Simulation summary

low-cristobalite SiO2(101) carrying 4.9 single (Q³) SiOH groups per 100 Å², reaction O-Si(SiCl3)Cl2* + H2O + NH3 → O-Si(SiCl3)Cl(OH)* + NH3·HCl (co-reactant's ligand exchange; following O-H* + Si2Cl6 → O-Si(SiCl3)Cl2* + HCl; the grafted Si is bonded to one O of the surface; SiCl3 = trichlorosilyl), 1.63 nm² cell by rev-vdW-DF2//r2SCAN+rVV10 (remark: r2SCAN+rVV10 missed its lab check on barriers) → activation energy from the adsorbed state 0.19 eV, E(TS) − E(separated reactants) -1.04 eV, reverse activation energy relative to the adsorbed products 1.12 eV